{"formula": "Sc2InN3", "sg": "P2/m", "case": "neutral In vacancy, 24-atom cell", "xc": "DFT (r2SCAN)", "theoretical widest gap near the Fermi level [eV]": 0.683, "theoretical gap between filled and empty levels [eV]": 0.000}
{"formula": "LiNbO3-type ZnSnO3", "sg": "R3c", "case": "Sc substituting for Zn, 1 in 8", "xc": "DFT-PBEsol", "theoretical widest gap near the Fermi level [eV]": 1.195, "theoretical gap between filled and empty levels [eV]": 0.000, "measured": "undoped ZnSnO3 (R3c): band gap = 3.4 eV"}
{"formula": "SrGa2B2O7", "sg": "R32", "case": "Ge substituting for Ga, 25% Ge", "xc": "r2SCAN+rVV10", "theoretical widest gap near the Fermi level [eV]": 2.830, "theoretical gap between filled and empty levels [eV]": 0.000}
{"formula": "cesium actinium lanthanum sulfide Cs2AcLaS4", "sg": "P2/m", "xc": "hybrid DFT (HSE06)", "theoretical widest gap near the Fermi level [eV]": 3.472, "theoretical gap between filled and empty levels [eV]": 3.472}